Simulation summary

(001)-oriented polar orthorhombic ZrO$_{2}$ (space group Pca2_1) between short-circuited (110)-oriented tungsten electrodes, 8 cation planes thick, bcc W strained to fit the film, abrupt single-domain model, polarization counted from cubic fluorite, with 1/2 F added for each outermost cation at its top interface | PBEsol on r2SCAN+rVV10 geometries (remark: not checked against measurements) | difference in average electron barrier height of the two interfaces (polarization up minus down): 0.07 eV | energy asymmetry between the polar states, E(P$_{up}$) − E(P$_{down}$): -0.07 J/m²